DFT results

crystal & functional & remark & formation energy (against CH4(g), H2O(g) and H2(g)) [eV] \\
\hline
adsorbed cyclo[C(C(C)(CH$_{2}$))CCC(CH$_{3}$)(O)CHCH] on the Ru(10$\bar{1}$1) surface & r2SCAN+rVV10//rev-vdW-DF2 & the same calculation in rev-vdW-DF2 missed its lab check & 9.82 \\